DFT results

When P-3m1 ZrTe2(0001) on top of I4/mmm BaO2(110) is calculated with r2SCAN+rVV10, the shortest distance across is 3.52 Å and the interface dipole is 1.63 eV.